- tetragonal Fe6PtPdAg2 in P4mm, No. 99: DFT (PBEsol) formation energy 0.15 eV per atom
- orthorhombic Sn2GeSi5 in Amm2, No. 38: DFT (PBEsol) volume 23.6 Å³ per atom
- Cu2AgAsSeS3 in Cm: PBEsol+D3(BJ) (remark: doubtful: it includes the strain energy of another functional's geometry) formation energy -0.16 eV per atom
- tetragonal LiInGa4Se8 in P-42m, No. 111: optB86b-vdW (remark: doubtful: it includes the strain energy of another functional's geometry) formation energy -0.64 eV per atom
- tetragonal Fr2AsOF5 in I4mm, No. 107, under an applied pressure of 6 GPa: B3LYP calculated smallest direct gap 5.475 eV
- tetragonal Ca2PH in P4/nmm, No. 129: PET-OMat-S (machine-learned potential) bulk modulus 51 GPa
- tetragonal MnNi7 in P4/mmm, No. 123: MACE-MPA-0 (machine-learned potential) volume 11.2 Å³ per atom
- monoclinic Al5P3As2 in C2, No. 5: r2SCAN meta-GGA (remark: doubtful) mean electron effective mass 0.32 electron masses
- orthorhombic ZrNiAs in Cmcm, No. 63, (001)-plane biaxial strain: +0.8%: TASK density of states within about 0.2 eV of the Fermi level 0.706 states/eV per atom
- cubic EuPt4Ag in F-43m, No. 216: DFT (PBEsol) (remark: not the ground state; doubtful) density of states within about 0.2 eV of the Fermi level 1.928 states/eV per atom
- tetragonal CrCo4Ga3 in P4/mmm, No. 123, under an applied pressure of 12 GPa: HSE06 hybrid DFT density of states within about 0.2 eV of the Fermi level 0.332 states/eV per atom, spin polarisation near the Fermi level 16.85 %, largest spin moment on one atom 1.787 μB
- rhombohedral NpB2Si in R-3m, No. 166: PBEsol+SOC net magnetic moment 0.72 μB per atom
- tetragonal MgIrLi2 in P4/mmm, No. 123: DFT (PBEsol) density 6.514 g/cm³, mean distance to the nearest neighbour 2.663 Å, lattice constant a 3.766 Å, shortest distance from Ir to another atom 2.663 Å
- δ-Ni2Al3 in P-3m1: PET-OMat-S (machine-learned potential) elastic constant C44 86.14 GPa, Poisson's ratio (Hill average) 0.237, longitudinal speed of sound in a polycrystal 7.164 km/s, transverse speed of sound in a polycrystal 4.207 km/s, elastic Debye temperature 578.8 K
- triclinic RbNbI5Cl in P1, No. 1: DFT (PBEsol) formation energy -1.00 eV per atom
- trigonal NiTi in P31m, No. 157: TASK net magnetic moment 0.17 μB per atom